DFT results

r²SCAN+rVV10 gives an unsupported 6-cation-layer slab model of the rutile (P42/mnm) TiO2 (110) surface (2×1 cell, bare, doped with 2 Nd for Ti and 1 O vacancy per 38 Å² cell, dopants in the second cation layer) (remark: not checked against measurements) an average effective coordination number of Nd of 6.65, an average Nd bond length of 2.403 angstrom, an average atoms-in-molecules (AIM) charge on neodymium of 2.17 e, a minimum distance between neodymium atoms of 3.82 angstrom, a shortest Nd–vacancy distance d(Nd–V_O) of 1.46 angstrom and an avg. bond-vector change (far from dopants) of 0.02 angstrom.